ordered Hf0.5Zr2.5In2 [P4/mmm] by HSE → density of states within about 0.2 eV of the Fermi level 0.571 states/eV per atom
Au3MgZr2, (101) thin film, ~12 Å thick ({301} of the parent tetragonal lattice) by optPBE-vdW → density of states within about 0.2 eV of the Fermi level 0.824 states/eV per atom
CaGaInPd2(100) [P4/nmm], 4.3-Å-thick slab by r²SCAN → density of states within about 0.2 eV of the Fermi level 0.480 states/eV per atom
PdTa(100) [P4/nmm], 9.8-Å-thick slab by r²SCAN → density of states within about 0.2 eV of the Fermi level 0.947 states/eV per atom
Zr5NbC6 [C2/m], (010) surface, 4.9 Å film by HSE → density of states within about 0.2 eV of the Fermi level 0.330 states/eV per atom
FeNi(100) [P4/nmm], 3.7-Å-thick slab by r²SCAN → density of states within about 0.2 eV of the Fermi level 0.752 states/eV per atom, spin polarisation near the Fermi level -63.75 %, largest spin moment on one atom 3.049 μB
Au4Cu [I4/mmm], (101) surface, 5.7 Å film by SOGGA → density of states within about 0.2 eV of the Fermi level 0.302 states/eV per atom
AuIn2Ni2(100) [P4/mbm], 10.3-Å-thick slab by r2SCAN+rVV10 → density of states within about 0.2 eV of the Fermi level 0.528 states/eV per atom
Cu3PtZn(001) [C2/m], 16.5-Å-thick slab by rMS-RPBEl → density of states within about 0.2 eV of the Fermi level 0.352 states/eV per atom
AlPt5Zn2(100) [Pbam], 5.4-Å-thick slab by HSE (remark: doubtful) → density of states within about 0.2 eV of the Fermi level 0.283 states/eV per atom
Co2Ge [P4/nmm] by rev-vdW-DF2 → density of states within about 0.2 eV of the Fermi level 1.248 states/eV per atom, spin polarisation near the Fermi level -68.64 %, largest spin moment on one atom 1.008 μB
Au2SnSrZn(100) [I-4m2], 4.4-Å-thick slab by r2SCAN+SOC → density of states within about 0.2 eV of the Fermi level 0.716 states/eV per atom